With DFT-r2SCAN, we obtain for rhombohedral Y3ZrO6 in #148 a calculated density of 5.21 g/cc, a formation energy with respect to competing phases of 88 meV per atom and a cohesive energy of the solid of 7.19 eV per atom.

With r2SCANh, we obtain for triclinic Sr16Ge7O28(CO4) in #1 a theoretical VBM–CBM gap of 5.00 eV.

Calculations on hexagonal Mg6AgTl in #187 with DFT-r2SCAN yield a cell volume per atom of 20.9 Å3/atom.

Calculations on an interstitial F atom in β-silicon triboride with the study of a defect (r2SCAN, against HSE06's band edges) yield a defect formation enthalpy at mid-gap EF under the growth conditions most favourable to the defect of 2.04 eV and an interstitial formation energy at mid-gap (elemental reference) of -2.14 eV.

With DFT-r2SCAN, we obtain for orthorhombic ScNiP in #62 a bulk modulus of 158 GPa.

With a hydrogen-like model (on r2SCAN's band mass), we obtain for an interstitial Cl atom in skutterudite cobalt triarsenide in #204 (remark: a hydrogen-like estimate) an acceptor transition level relative to the valence band maximum of 0.00 eV and a depth of the defect's deepest level from the nearer band edge of 0.00 eV.

With DFT-r2SCAN, we obtain for rhombohedral Sc3MgAg4 (01-18) in #166 an E_vac − EF of 3.70 eV.

Calculations on monoclinic Rb2Zn3F8 in #12 with r2SCAN+rVV10 yield a shear modulus G of 12 GPa and a Young's modulus of elasticity of 33 GPa.

Calculations on orthorhombic CdInGaO4 in #63 with DFT-r2SCAN yield a theoretical VBM–CBM gap of 1.25 eV.

With DFT-r2SCAN, we obtain for orthorhombic Ti2PtN in #63 a smallest principal value of the plasma frequency tensor of 2.50 eV, a maximum plasma frequency over all directions of 4.17 eV, an intraband plasma frequency for a-axis polarisation of 4.17 eV, a plasma frequency along the b axis of 2.50 eV, a plasma frequency for light polarized along c of 4.05 eV and a square root of the Fermi-surface average of v_F² of 3.83 10⁵ m/s.

Calculations on triclinic Ca3CuFe12Ti16O48 in #1 with r2SCAN+U (remark: the magnetic order is undecided) yield a net magnetic moment μ of 0.09 μB per atom.

With DFT-r2SCAN, we obtain for the (21-30) surface of ScNi5 in P6/mmm a specific surface energy of 2.25 J m-2.